{"compound": "bare W(110)", "system": "isopropoxodimethylaluminium adsorbed on a full inhibitor layer of butanethiol (bound by BuSH → C4H9* + S* + ½ H2; 2.7 per nm²), 1.48 nm² cell", "method": "optB88-vdW//r²SCAN+rVV10", "remark": "not checked against measurements", "non-dissociative adsorption energy (negative if bound) [eV]": -0.80}
{"compound": "the gas-phase reaction BHI2 → BI + HI", "method": "ωB97M-V//PBE0-D3(BJ)", "remark": "not checked against measurements", "reaction enthalpy at 298 K [kJ/mol]": 335.0}
{"compound": "a-SiBCN (8 at.% H, Si28B24N54C8H10 supercell)", "system": "reaction Si-C + H2O → Si-OH + H-C of one molecule with one Si-C bond, transition-state geometry for breaking one typical 1.81 Å bond joining the target Si (neighbors: 2 N, 2 C) to the leaving C (neighbors: 2 B, 2 Si, angles to this bond 81°, 104° and 132°)", "method": "r²SCAN+rVV10", "remark": "the glass is a bond-switching model; other bonds change too; the attacked bond doesn't fully break", "Bader charge on the attacked Si atom [e]": 2.98, "QTAIM charge of the leaving C atom [e]": -2.49, "Bader charge of the oxygen from the molecule [e]": -1.32, "Bader effective charge of the H atom that undergoes transfer [e]": 0.36}
{"compound": "tetragonal (P42/nmc) HfO2 doped with 6.25 at.% Ce (cation basis)", "system": "polar-phase (001) in-plane lattice, ε_∥ = 0%, this phase in its lowest-energy epitaxial orientation, single quasirandom Hf30Ce2O64 supercell", "method": "DFT (LDA)", "remark": "the same calculation in r2SCAN+rVV10 missed its lab check", "energy difference from the polar Pca2_1 film, E − E_film(Pca2_1) [meV per formula unit]": 59.9}
{"compound": "Ti-doped monoclinic ZrO2 (P21/c) with 6.25% of cation sites substituted", "system": "polar-phase (111) in-plane lattice, ε_∥ = -1%, this phase in its lowest-energy epitaxial orientation, single quasirandom Zr30Ti2O64 supercell", "method": "r²SCAN+rVV10", "remark": "the monoclinic phase is strongly distorted", "density [g/cm^3]": 5.729, "effective frequency of the polar phonons [cm^-1]": 309}
{"compound": "F⁻ + SiHFBr dissociation channel of isolated SiHF2Br⁻", "method": "ωB97M-V//ωB97X-D3(BJ)", "remark": "not checked against measurements", "0 K dissociation energy [eV]": 3.53}
{"compound": "gallium nitride (GaN)", "space_group": "P63mc", "system": "ordered alloy with aluminum at a site fraction x = 1/6 on the gallium sublattice, B4 parent lattice, cell formula Ga5AlN6, cell symmetry P31m, total charge 0, tensile axis [0001], uniaxial stress conditions", "method": "DFT (r2SCAN)", "true stress at 13.6% elongation [GPa]": 35.8, "true stress at 15% elongation [GPa]": 35.0, "true stress at 17.5% elongation [GPa]": 26.1}
{"compound": "unsupported (010) nanosheet comprising 6 cationic layers of orthorhombic Pca21-HfO2", "system": "c as the polar axis, unpassivated", "method": "HSE06 on r²SCAN+rVV10 geometries", "remark": "not checked against measurements; the k-mesh can miss a band edge", "E_vac − E_VBM averaged over both surfaces [eV]": 8.16, "mean of the top- and bottom-surface EAs [eV]": 2.75, "calculated energy gap (counting any surface states) [eV]": 5.4}
{"compound": "the aqueous cleavage of the Ge-O bond of Ge(OH)3-OSiH3 (a cluster model of SiGe's oxide) by acetic acid", "system": "3 further explicit waters, etchant at 1 mol/L, associative path", "method": "r²SCAN-D4/SMD//B3LYP-D4", "remark": "this method missed its lab check; the change with temperature is unreliable", "log10 of the pseudo-first-order Eyring rate constant per bond in s⁻¹ at 80 °C and 1 mol/L etchant": 4.4}
{"compound": "H-covered Ge(111)", "system": "reaction Si2H6(g) + H* → SiH3* + SiH4(g) (exchange with a surface group; the molecule's Si atom gives one of its own H atoms to the leaving group, and takes the surface's) at a surface Ge atom, 1.25 nm² cell", "method": "r²SCAN+rVV10", "remark": "not checked against measurements", "adsorption energy before reaction, E(adsorbed) − E(separated) [eV]": -0.19, "reaction energy from separated reactants to separated products [eV]": -0.42, "pre-desorption reaction energy, from separated reactants to adsorbed products [eV]": -0.56, "energy needed to release the adsorbed product into the gas phase [eV]": 0.14}
{"compound": "surface dissociation step SiClF3* + * → SiClF2* + F* on Co/Si-terminated CoSi(100)", "method": "optB88-vdW//rev-vdW-DF2", "remark": "not checked against measurements", "reaction energy E_rxn, non-interacting separate adsorbates [eV]": -0.66}
{"compound": "gaseous GeH2(NCMe)", "system": "name: (acetonitrile)dihydridogermanium", "method": "binary-encounter-Bethe (BEB) theory on Hartree-Fock orbitals with an ωB97M-V threshold", "remark": "not checked against measurements", "electron-impact TICS at 8 eV [Å²]": 0.132, "electron-impact TICS at 10 eV [Å²]": 0.975, "electron-impact TICS at 12 eV [Å²]": 1.95, "electron-impact TICS at 15 eV [Å²]": 3.30, "electron-impact TICS at 20 eV [Å²]": 5.55, "electron-impact TICS at 30 eV [Å²]": 8.69}
{"compound": "N on O's site in amorphous In-Ga oxide (In:Ga = 2:1)", "system": "charge -1, as a nitride ion, with N bonded to In at 2.10 Å, In at 2.13 Å, In at 2.14 Å, In at 2.16 Å", "method": "DFT (r2SCAN)", "remark": "a learned potential made the glass", "maximum harmonic wavenumber ν̃_max of the defect atoms, host held fixed [cm^-1]": 665, "Bader charge of that N [e]": -1.53}
{"compound": "gallium phosphide (GaP)", "system": "gallium–phosphorus divacancy (V_Ga–V_P), charge +1, spin 1/2, about Cs symmetry, nucleus: P with 4 Ga at 2.36 to 2.38 Å, 3.86 Å from the atom with the most spin, mean of 2 alike", "method": "r²SCAN on HSE06 geometries", "Voronoi spin population of the atom [electrons]": 0.044}
{"compound": "the reaction MoO(OH)* → MoO2* + H* on Mo(110)", "method": "harmonic transition-state theory on RPBE//rev-vdW-DF2", "log₁₀ of the forward rate constant k_f (s⁻¹) at 200 °C": 7.6, "log₁₀ of the forward rate constant k_f (s⁻¹) at 300 °C": 8.5, "log₁₀ of the forward rate constant k_f (s⁻¹) at 400 °C": 9.2, "log10 of the reverse rate constant in s⁻¹ at 300 °C, per site at unit coverages": 1.2}
{"compound": "AlHF2 on Rh(111)", "method": "RPBE//rev-vdW-DF2", "remark": "the same calculation in rev-vdW-DF2 missed its lab check on binding energies; a bond is so stretched that an adsorbate may be little more than its pieces", "Gibbs free energy change on adsorption (harmonic) at 200 °C and 10 Pa [eV]": -0.51, "Gibbs free energy change on adsorption (harmonic) at 300 °C and 10 Pa [eV]": -0.27, "Gibbs free energy change on adsorption (harmonic) at 400 °C and 10 Pa [eV]": -0.03}